First-principles data

1. 1T-niobium disulfide, germanium atom occupying a niobium lattice site, 1 of 9 replaced: rVV10 substitution energy E_sub 2.5 eV
2. WMn2Si (Fm-3m), (110) surface, 10.1 Å film: HISS (remark: doubtful: it includes the strain energy of another functional's geometry) surface energy 2.0 J m⁻²
3. tetragonal In6AlGaAs6P2 (I4/mmm): r²SCAN average DOS within approximately ±0.4 eV of the Fermi level 0.464 states/eV per atom, excess enthalpy over a mechanical mixture of P4/mmm In3GaAs3P and P4/mmm In3AlAs3P 1.162 meV atom⁻¹
4. Zr4Zn2In5 (P2/m): GGA-PBEsol average DOS within approximately ±0.4 eV of the Fermi level 0.470 states/eV per atom, Voigt–Reuss–Hill shear modulus 58.45 GPa, modulus of elasticity (Hill average) 147.0 GPa, νH 0.258
5. B4CO4 (I-4): HSE calculated smallest direct gap 7.359 eV
6. NbW2Mo5 (I4/mmm), neutral Mo-on-Nb antisite, 32-atom cell, from the pure elements: PET-OMAD-S (machine-learned potential) defect formation energy 0.3 eV
7. rhombohedral Mg4Pd3Au (R-3m): GGA-PBEsol frequency of the lowest Γ-point optical mode (negative values denote imaginary frequencies) 70.43 1/cm
8. monoclinic Hf2ZrC3 (C2/m), neutral carbon vacancy defect (next to 3 Hf and 3 Zr), 24-atom cell, chemical potentials of the pure elements: r2SCAN+SOC (remark: doubtful: it includes the strain energy of another functional's geometry) defect formation energy 1.7 eV
9. orthorhombic InGaSeS (Ima2): r²SCAN formation energy -0.6 eV atom⁻¹
10. chalcopyrite CdGeAs2 (I-42d), Cu substituting for Ge, 1 in 8: HSE (remark: doubtful: it includes the strain energy of another functional's geometry) substitution energy E_sub 2.2 eV
11. 3R-copper aluminum oxide, tantalum atom occupying a copper lattice site, 25% Ta doping: GGA-PBEsol (remark: doubtful: the moment doesn't fit the electron count, so bands are partly filled on this k-mesh) total spin magnetic moment of the cell 0.964 μB, maximum local spin moment 0.244 μB
12. beta-arsenic telluride, silver atom occupying an arsenic lattice site, 1 of 14 replaced: HSE06+D3(BJ) (remark: doubtful: it includes the strain energy of another functional's geometry) substitution energy E_sub 0.2 eV
13. monoclinic ZnCdHg4S2Se4 (Cm): PET-MAD-S 1.6+D3(BJ) (machine-learned potential) formation energy -0.5 eV atom⁻¹
14. Ca3SiO (Imma), S substituting for O, 1 in 6: r2SCAN+D4 substitution energy E_sub 3.4 eV
15. tetragonal yttrium platinum borocarbide (I4/mmm), neutral carbon vacancy defect, supercell size: 30 atoms: GGA-PBEsol average DOS within approximately ±0.4 eV of the Fermi level 0.321 states/eV per atom
16. Sc2In3N5 (R3m), neutral Sc vacancy (site 2 of 2), 30-atom cell, from the pure elements: r2SCAN+D3(BJ)-ATM defect formation energy 10.3 eV